DFT results

Q: What does HSE06@PBE give for orthorhombic SiS2 [Ibam, orthorhombic]?
A: The theoretical bandgap is 3.68 eV.

Q: What does PBE give for cubic perovskite SnSrO3?
A: The theoretical bandgap is 1.10 eV.
In experiments on SnSrO3 (perovskite, Pnma), the optical gap is 4.06 eV.

Q: What does HSE06 give for Mn2SrBaO6 [P-6m2, hexagonal] (1/1 superlattice)?
A: The theoretical bandgap is 2.73 eV.

Task: estimate the HSE06@PBE result for a sheet of MoTe2 (remark: doubtful: the step to a band edge, which was taken from another method's bands, may not hold here).
Answer: theoretical bandgap 1.65 eV